Simulation summary

1. 2H-AlN, Ru_Al center, q = +1: PBEsol (remark: from a small supercell, whose images affect the defect strongly) distance from Ru to N (the 3 nearest N) 1.93 Å, stretching force constant between Ru and N (the 3 nearest N) 13.3 eV/Å², distance from Ru to N (the 4th nearest N) 2.05 Å, stretching force constant between Ru and N (the 4th nearest N) 7.7 eV/Å²